Computed values

Calculations on CsGaHf₂O₆ (Immm) with r2SCANh yield an ion-clamped dielectric constant of 3.24, a lowest zone-centre optical mode frequency of 16 1/cm and a highest phonon frequency at Γ with the non-analytical term correction of 727 1/cm. With HSE06, on the structure from r2SCAN+U, we obtain for MnV₅O₁₂ (C2) an ion-clamped dielectric constant of 7.94.